Computed values

Nb2RhSi2 (P4/mbm) / DFT (PBEsol) / density of states within about 0.2 eV of the Fermi energy: 0.634 states/eV per atom / G_H: 103.3 GPa / isotropic Young's modulus in the Voigt–Reuss–Hill (VRH) scheme: 267.8 GPa / elastic constant C11: 356.9 GPa / elastic constant C12: 141.7 GPa / elastic constant C13: 182.3 GPa
Ba2SrCa (P4mm) / DFT-LDA / volume per atom: 48.0 Å^3/atom
stannite-type Cu2HgGeS4, -2.25% uniaxial deformation along [110], cell otherwise fixed / r2SCAN meta-GGA / nearest-neighbor distance averaged over all atoms: 2.289 angstrom / shortest Cu–neighbor distance in the first coordination shell: 2.279 angstrom / maximum distance from Cu to its first-shell neighbors: 2.280 angstrom
tetragonal yttrium niobate (I4_1/a) / r2SCAN meta-GGA / length of lattice vector a: 5.199 angstrom / c-axis lattice parameter: 10.98 angstrom / ρ_calc: 5.502 g/cm^3 / nearest-neighbor distance averaged over all atoms: 1.952 angstrom / d_min(Nb–any atom): 1.874 angstrom [observed: a = 5.16, c = 10.89 Å (fergusonite-(Y), scheelite type), density = 5.7 g/cm³ (fergusonite, tetragonal, natural mineral)]